Computed values

## non-crystalline InGaZnO4 formed by cooling at 3 kelvin per picosecond, O atom (of those within 4 Å) whose 1s level changes most at an O vacancy holding one H (charge -1; with two electrons trapped on metals)
HSE06 on r²SCAN geometries results
remark: such values missed their lab check; a learned potential made the glass; some sites may ionize in a larger cell; some sites include a lasting rearrangement of the glass; most sites are probably less stable than at charge +1
average magnitude of C_Q = e²qQ/h for ¹⁷O across 19 sites: 4.46 MHz
19-site minimum of the magnitude of C_Q = eQV_zz/h for O-17: 2.16 MHz
max abs(C_Q) of ¹⁷O over 19 sites: 6.47 MHz
1σ dispersion in the magnitude of C_Q (e²qQ/h) for ¹⁷O over 19 sites: 1.34 MHz

## β-Si3N4(0001) with 6.0 NH2 and 6.0 NH per nm², gain peak (mostly the scissor of NH2 bonded to two Si) in the infrared difference spectrum (after less before, reacting groups only, field normal to the surface, 20 cm-1 line width) of the step N-H* + MoCl5 → N-MoCl4* + HCl, 1.5 nm² cell
r²SCAN+rVV10 results
remark: such values missed their lab check in r2SCAN+rVV10; the product may have lower forms
harm. freq.: 1587 1/cm

## Zr(CH2)(CH3) adsorbed on Si-terminated ZrSi2(021) (axes c < a < b)
rev-vdW-DF2 results
shortest interfacial Zr–Si bond, adsorbate Zr to surface Si: 2.58 Å
shortest adsorbate-surface Zr-Zr bond length: 3.34 Å
shortest interfacial C–Si bond, adsorbate C to surface Si: 1.89 Å
shortest interfacial C–Zr bond, adsorbate C to surface Zr: 2.54 Å
shortest interfacial H–Zr bond, adsorbate H to surface Zr: 2.31 Å
maximum Zr–C bond distance in the adsorbate: 2.28 Å

## zinc-blende-type GaN alloyed with Ca and Zr at cation fractions of 25% and 25%, respectively, fully relaxed, single Ga24Ca12Zr12N48 SQS
r²SCAN+rVV10 results
Ga effective coordination number: 3.9
mean bond length around Ga: 1.976 Å
Zr effective coordination number: 3.9
mean bond length around Zr: 2.070 Å
Ca effective coordination number: 3.9
mean bond length around Ca: 2.297 Å

## gaseous Ga(SMe)3, name: tris(methanethiolato)gallium
ωB97M-V//ωB97X-D3(BJ) results
remark: not checked against measurements
IP_vert: 8.97 eV
first adiabatic ionization energy: 8.63 eV
electron affinity (adiabatic): 0.82 eV
vertical electron detachment energy of the anion: 2.08 eV

## aqueous cleavage of the Si-O bond of SiH2(OSiH3)-OSiH3 (a cluster model of hydrogen silsesquioxane) by water (helped by H3PO4), 3 added explicit waters, c(etchant) = 1 mol/L, along the associative path
LC-ωPBE-D3(BJ)/SMD//B3LYP-D4 results
remark: this method missed its lab check
Gibbs free energy of association of the separated reactants into the reactant complex at 25 °C: 34.2 kJ/mol
first transition-state Gibbs energy referenced to infinitely separated reactants (silicon–oxygen bond formation and 3 hydrogen transfers, 25 °C): 71.9 kJ/mol
ΔG(INT) vs. separated reactants (adduct, 25 °C): 71.8 kJ/mol
Gibbs free energy of the product complex relative to the separated reactants at 25 °C: 35.4 kJ/mol

## freestanding (-101)-oriented monoclinic ZrO2 (P21/c) thin film with a thickness of 8 cation layers, surface loading of 3 NH3 for every 35 Å² of each face
r²SCAN on r²SCAN+rVV10 geometries results
remark: not checked against measurements; some molecules are loosely bound and turn easily; sensitive to the arrangement of H
abs. face-to-face vacuum-level offset: 0.48 eV

## LiIrIn2 (space group Fm-3m)
LAK results
remark: not checked against measurements
combined area of the spin-up and spin-down Fermi surfaces: 31.3 Å⁻²
mean Fermi velocity vF: 10.1 ×10⁵ m/s
electronic density of states at the Fermi energy, N(EF): 0.345 states/(eV atom)

## wurtzite GaN (space group P63mc), gallium-on-nitrogen antisite defect, charge state +3, total spin 1/2, point group approx. Cs
PBEsol on HSE06 geometries results
remark: this charge is never the stable one
integrated spin density summed over all Ga sites: 0.62 electrons
integrated spin density summed over all N sites: 0.38 electrons

## the gas-phase dissociative electron attachment e⁻ + Mo(NtBu)2Cl2 → Mo(NtBu)2Cl⁻ + Cl
PBE0-D3(BJ)//ωB97X-D3(BJ) results
remark: not checked against measurements
thermodynamic energy threshold E_thr at 0 K: 2.72 eV

## hydroxylated monoclinic HfO2(-111), with 2.3 terminal OH and 2.3 bridging OH per nm², reaction O-H* + (O)2Hf(NEtMe)2* → (O)3Hf(NEtMe)* + HNEtMe (later ligand exchange; following O-H* + Hf(NEtMe)4 → O-Hf(NEtMe)3* + HNEtMe and then O-H* + O-Hf(NEtMe)3* → (O)2Hf(NEtMe)2* + HNEtMe; the grafted Hf is bonded to three O of the surface), 1.31 nm² cell
transition-state theory on HSE06-D3(BJ)//r²SCAN+rVV10 results
remark: r2SCAN+rVV10 missed its lab check on barriers; a lower path may exist; the products lie above the transition state
log₁₀ of the first-order rate constant for barrier crossing at 100 °C, in s⁻¹: -2.6
log₁₀ of the first-order rate constant for barrier crossing at 200 °C, in s⁻¹: 0.6
log₁₀ of the first-order rate constant for barrier crossing at 300 °C, in s⁻¹: 2.7
log₁₀ of the first-order rate constant for barrier crossing at 400 °C, in s⁻¹: 4.2

## wurtzite Al0.67Sc0.33N with 16.7% B on the cation sublattice, (0001) film, 0% epitaxial strain, one Al24Sc16B8N48 SQS supercell
HSE06 on r²SCAN+rVV10 geometries results
remark: this method missed its lab check
calculated energy band gap (counting any defect levels): 3.39 eV

## gas-phase dissociative ionization e⁻ + SnMeF3 → SnF3⁺ + CH3 + 2 e⁻
PBE0-D3(BJ)//ωB97X-D3(BJ) results
remark: not checked against measurements
thermodynamic energy threshold E_thr at 0 K: 13.12 eV

## alpha-quartz SiO2 (space group P3221), complex formed by substitutional carbon on the silicon site and the hydrogen interstitial, charge +1, atom: O with 1 C at 1.29 Å and 1 Si at 1.70 Å, 1.3 Å from the defect
r2SCAN results
O Bader charge q (ground state): -1.37 e
change in O Bader charge relative to the perfect crystal: 0.25 e

## gaseous ReH, name: rhenium monohydride
r²SCAN-D4//ωB97X-D3(BJ) results
remark: not checked against measurements; includes a large, rough spin-orbit shift
vertical electron detachment energy of the anion: 0.73 eV

## Mo (space group Im-3m), interstitial-interstitial N–O complex, supercell, N_sites = 108
PBEsol on rescaled r²SCAN geometries results
remark: not checked against measurements; the interaction reaches far, so further shells and periodic images may matter; only an order of magnitude, with no vibrational entropy
log₁₀ K_pair at 100 °C (dilute-limit equilibrium ratio of pair concentration to the product of isolated-solute concentrations, all per host atom): 7.3
log₁₀ K_pair at 400 °C (dilute-limit equilibrium ratio of pair concentration to the product of isolated-solute concentrations, all per host atom): 4.2

## gaseous InMe(OH2)⁺, doublet, cation of: aqua(methyl)indium
ωB97X-D3(BJ) results
distance between the indium and carbon atoms: 2.241 Å
distance between the indium and oxygen atoms: 2.400 Å
C-In-O bond angle: 97 °

## bare α-Al2O3(0001), etch step HF(g) → F (on 1 Al) + H (on 1 O) (HF splitting its H-F bond, starting over Al and O), 1.37 nm² cell
r²SCAN+rVV10 results
remark: not checked against measurements
reaction energy from the separated reactants to the product: -2.45 eV

## reaction of PO(OH)2-OPO(OH)2 (phosphosilicate glass model cluster) with HF2⁻ in water to break the P–O bond, extra explicit waters: 3, etchant: 1 M, mechanism: associative, path: alternative to the lowest found
ωB97M-V/SMD//B3LYP-D4 results
remark: this method missed its lab check
Gibbs free energy of activation ΔG‡ at 25 °C for the greatest climb from the reactants or any previously reached minimum: 89.5 kJ/mol

## the gas-phase reaction Ir(allyl)(chd) + NH3 → Ir(NH2)(chd) + propene, chd: 1,3-cyclohexadiene
PBE0-D3(BJ) results
remark: not checked against measurements; the barrier from the reactants' complex may be much higher
one-step barrier height in enthalpy at 298 K with respect to the free reactants: 53.6 kJ/mol
S(TS) − ΣS(separated reactants) at 298 K and 1 bar, one step: -154 J/(mol K)

## GaNiHf (space group P-62m), r2SCAN lattice parameters and atomic positions
r²SCAN + SOC + Boltzmann transport with a constant relaxation time results
remark: the same calculation in r2SCAN missed its lab check on Hall coefficients for a constant mean free path; may not be converged; so anisotropic that a polycrystal's value can lie far from the mean; numerically unsure, as it hardly conducts in one direction
ordinary Hall effect (OHE) coefficient in a weak a-axis magnetic field at 295 K (negative for electrons): 0.458 ×10⁻¹⁰ m³/C
RH (ordinary, B → 0, B ∥ c, T = 295 K, negative if electron-like): 28.3 ×10⁻¹⁰ m³/C
direction-averaged ordinary low-field Hall coefficient RH at 295 K (negative for electrons): 9.75 ×10⁻¹⁰ m³/C

## amorphous multicomponent oxide with In, Ga and Zn cations in a mole ratio of 1:1:4, O atom (neighbours Zn at 1.99 Å (which has 4 O), Zn at 2.00 Å (4 O), Zn at 2.02 Å (3 O), Zn at 2.03 Å (3 O); 1.81 Å from the defect) at an O vacancy holding two H (charge 0; as two H on metals; the missing O was bonded to 4 Zn; nearest metals Zn at 1.9 Å, Zn at 2.0 Å, Zn at 2.1 Å, Zn at 2.1 Å and Zn at 3.7 Å)
LAK ΔSCF on r²SCAN geometries results
remark: not checked against measurements; a learned potential made the glass; includes a lasting rearrangement of the glass
ΔEB(O 1s) with respect to the pristine-film O average: 0.02 eV

## oxygen vacancy with 2 neighboring O replaced by 2 N near the interface between amorphous SiO2 and amorphous InGaZnO4 (model 2), depth in a-InGaZnO4 = 1.3 Å, relative to interface 2
r2SCAN results
remark: one site in one model; the glass itself may hold the carrier; the same calculation in HSE06 missed its lab check
defect level (+2/0) above EV of a-InGaZnO4: 0.79 eV

## Si-I, silicon vacancy, energetically preferred configuration in each charge state
r2SCAN results
remark: the spin is unsure
transition level ε(0/+1) measured from the VBM: 0.03 eV
pressure coefficient of ε(+1/0) − EV: -77 meV/GPa
pressure derivative of the (+1/0) level depth below the conduction-band minimum: 60 meV/GPa

## the gas-phase reaction GaH2Et → GaH + C2H6
ωB97M(2)//PBE0-D3(BJ) results
remark: not checked against measurements
enthalpy of activation, ΔH‡, at T = 298 K for one step: 237.5 kJ/mol

## ZnO (hexagonal, P63mc) with 6.25% I occupancy on the O site (2.6×10²¹ cm⁻³), periodically doped with neutral impurities, r2SCAN cell parameters from before doping
r2SCAN results
remark: the same calculation in HSE06 missed its lab check
[m_opt(SOC) − m_opt(no SOC)]/m_opt(no SOC) for the rigid-band pristine host with the same number of electrons: 0.0 %

## isolated system of one neutral silicon atom and one neutral chlorine atom, zero of energy at infinitely separated atoms, lowest electronic state obtained
scalar-relativistic ωB97M-V results
remark: not checked against measurements
interaction potential at an internuclear distance of 1.5 Å: 2.532 eV
interaction potential at an internuclear distance of 1.6 Å: -0.603 eV
interaction potential at an internuclear distance of 1.8 Å: -3.635 eV

## the gas-phase reaction Al(hfac)I2 → AlI2 + hfac, hfac: hexafluoroacetylacetonate
a collision-limit estimate on r²SCAN-D4//PBE0-D3(BJ) with Lindemann falloff results
remark: not checked against measurements
decadic logarithm of the maximum rate coefficient in s⁻¹ at 300 °C in 100 Pa of N2: -27.1

## zinc-blende BN, substitutional fluorine on the nitrogen site, +2 charge state, 1 × 10²⁰ defects per cm³, excluding phonon scattering by free carriers
HSE06 (partly with r²SCAN force constants) + T-matrix and Boltzmann transport results
remark: the same calculation in r2SCAN missed its lab check on dopants that give free carriers; the defect's scattering is probably a little low
κph at 300 K for a 20 nm phonon-boundary scattering length: 59.1 W/m-K
κph at 300 K for a 100 nm phonon-boundary scattering length: 153 W/m-K
κph at 300 K for a 1000 nm phonon-boundary scattering length: 295 W/m-K

## CaF2(111) slab, reaction Ca(acac)* + F* + Hacac(g) → Ca(acac)2* + HF(g) at a top Ca atom (originally bonded to 7 F), 1.52 nm² surface cell
RPBE//r²SCAN+rVV10 results
remark: not checked against measurements; crowded by its periodic images
ΔE of ligand uptake: 1.33 eV

## surface reaction C2H2_ads → CHC_ads + H_ads on single-crystal Ni(111)
rev-vdW-DF2 results
remark: this method missed its lab check
transition-state energy relative to the adsorbed reactant: 1.13 eV
energy of the activated complex relative to the reactant in the gas phase: -1.70 eV

## GaAs (space group F-43m), Cu_i at the As-terminated core of the 90° Shockley partial, Burgers vector 1/6⟨112⟩, line along ⟨110⟩, glide plane (111), core structure: glide set, with the double-period reconstruction, one defect per 16.0 Å of line
HSE06 on r²SCAN geometries results
remark: the same calculation in r2SCAN missed its lab check in Si; includes the potential of a charged line, which depends on the cell
binding energy to the dislocation (positive = attractive) for a mid-gap Fermi level, charge state -1 at the core and +1 in the bulk: 0.82 eV
defect–dislocation binding energy for q = +1, positive for attraction: 0.08 eV